crystal; case; theory; remark; result
C-on-O substitutional defect near the amorphous Al₂O₃/amorphous InGa₃Zn₂O₈ heterointerface; 1.0 Å into the amorphous InGa3Zn2O8 from interface 1; TASK; "one site in one model; the glass itself may hold the carrier; includes a wider rearrangement of the stack; the same calculation in HSE06 missed its lab check"; defect level (0/-2) above EV of a-InGa₃Zn₂O₈ 2.05 eV
oxygen vacancy with incorporated nitrogen near the interface between amorphous HfO₂ and the amorphous InGa₃Zn₂O₈ beneath it; 5.8 Å into the amorphous HfO2 from interface 1; HISS; "one site in one model; includes a wider rearrangement of the stack; the same calculation in HSE06 missed its lab check"; defect level (+5/+4) above EV of a-InGa₃Zn₂O₈ 2.38 eV